DFT results

CsRhSe2 [P-3m1] by HLE17 → harmonic average of the effective mass of holes over crystal directions 1.551 m_e
BaBi2O4 [Cmcm] by SCAN+rVV10 → harmonic average of the effective mass of holes over crystal directions 1.298 m_e
In6GaAlP8 [R3m] by r²SCAN → harmonic average of the effective mass of holes over crystal directions 0.237 m_e
Zn4CdS5 [I-4m2] by GGA-PBEsol → harmonic average of the effective mass of holes over crystal directions 0.360 m_e, modulus of rigidity (Hill average) 29.87 GPa, Hill-averaged Young's modulus 79.10 GPa, second-order elastic constant C11 123.0 GPa, second-order elastic constant C12 37.36 GPa
SrSbH [R3m] by LDA (remark: doubtful: the gap is so narrow that the bands may be inverted) → harmonic average of the effective mass of holes over crystal directions 0.202 m_e
MnAlSi [I4mm] by BEEF-vdW (remark: doubtful) → harmonic average of the effective mass of holes over crystal directions 1.138 m_e
ZnMoO4 [C2/c] by r²SCAN → harmonic average of the effective mass of holes over crystal directions 1.822 m_e
CaS2O6 [R3] by PBEsol+D3(BJ) (remark: doubtful) → harmonic average of the effective mass of holes over crystal directions 1.987 m_e
Cs4Cd2SnSi [Amm2] by r²SCAN → harmonic average of the effective mass of holes over crystal directions 0.697 m_e
RbCd3ZnPAs2 [Pmm2] by r²SCAN (remark: doubtful) → harmonic average of the effective mass of holes over crystal directions 0.809 m_e
K2MgZnF6 [Fm-3m] by GGA-PBEsol (remark: doubtful) → harmonic average of the effective mass of holes over crystal directions 4.604 m_e
TiO3 [Cmcm] by rev-vdW-DF2 (remark: doubtful) → harmonic average of the effective mass of holes over crystal directions 3.441 m_e
GePb2Te3 [P-3m1] by GGA-PBEsol → harmonic average of the effective mass of holes over crystal directions 0.088 m_e, modulus of rigidity (Hill average) 32.06 GPa, Hill-averaged Young's modulus 78.68 GPa, second-order elastic constant C11 88.08 GPa, second-order elastic constant C12 18.05 GPa
LiYPtSn [F-43m] by r²SCAN → harmonic average of the effective mass of holes over crystal directions 0.234 m_e
Ba2MgAl2As4 [C2/m] by r²SCAN → harmonic average of the effective mass of holes over crystal directions 0.500 m_e, modulus of rigidity (Hill average) 27.92 GPa, Hill-averaged Young's modulus 70.37 GPa, Hill-averaged Poisson ratio 0.260, aggregate compressional wave velocity VP 4.290 km s⁻¹
Tl3TeI [C2/m] by r²SCAN+rVV10 → harmonic average of the effective mass of holes over crystal directions 0.405 m_e
MgZn4S5 [R-3m] by r²SCAN (remark: doubtful) → harmonic average of the effective mass of holes over crystal directions 0.587 m_e
GaAl4P2As3 [Imm2] by r²SCAN+rVV10 → harmonic average of the effective mass of holes over crystal directions 0.301 m_e
BaSrAlNbO6 [F-43m] by GGA-PBEsol (remark: doubtful) → harmonic average of the effective mass of holes over crystal directions 1.150 m_e
KInO2 [P63/mmc] by HSE (remark: doubtful) → harmonic average of the effective mass of holes over crystal directions 1.636 m_e
CaSn2Pb2S5 [Imm2] by r²SCAN → harmonic average of the effective mass of holes over crystal directions 0.235 m_e
CsSrTlCl6 [P312] by r²SCAN (remark: doubtful) → harmonic average of the effective mass of holes over crystal directions 5.964 m_e
Al4PAsSb2 [Cm] by LDA → harmonic average of the effective mass of holes over crystal directions 0.221 m_e
Mg4Zn2Te3S3 [P1] by GGA-PBEsol → harmonic average of the effective mass of holes over crystal directions 0.504 m_e, modulus of rigidity (Hill average) 17.58 GPa, Hill-averaged Young's modulus 47.19 GPa, Hill-averaged Poisson ratio 0.342, aggregate compressional wave velocity VP 4.402 km s⁻¹
NaLaZrO4 [P4/nmm] by TASK (remark: doubtful) → harmonic average of the effective mass of holes over crystal directions 5.891 m_e
Cu2Al2S2TeSe [P1] by GGA-PBEsol → harmonic average of the effective mass of holes over crystal directions 0.376 m_e, modulus of rigidity (Hill average) 31.19 GPa, Hill-averaged Young's modulus 82.29 GPa, maximum zone-centre vibrational frequency of the computational cell 415.8 cm-1, mixing energy relative to CuAlSTe and CuAlSSe in the Cc structure 8.452 meV/atom, Hill-averaged Poisson ratio 0.319
RbCsNa2SeS [Imm2] by EV93 → harmonic average of the effective mass of holes over crystal directions 1.426 m_e
Ga2Sc3N5 [R3m] by LDA → harmonic average of the effective mass of holes over crystal directions 0.801 m_e
V2CdCl6 [C2/m] by SOGGA (remark: not the ground state; doubtful) → harmonic average of the effective mass of holes over crystal directions 4.901 m_e
W3MoSO7 [Pm] by HSE06+D3(BJ) → harmonic average of the effective mass of holes over crystal directions 0.542 m_e, modulus of rigidity (Hill average) 66.32 GPa, Hill-averaged Young's modulus 167.7 GPa, maximum zone-centre vibrational frequency of the computational cell 756.0 cm-1, mixing energy relative to W3MoS8 and W3MoO8 in the Pmm2 structure 39.17 meV/atom, Hill-averaged Poisson ratio 0.265
Sc2InAlN4 [R3m] by r²SCAN → harmonic average of the effective mass of holes over crystal directions 0.627 m_e
SrSnS3 [R-3c] by r²SCAN → harmonic average of the effective mass of holes over crystal directions 0.572 m_e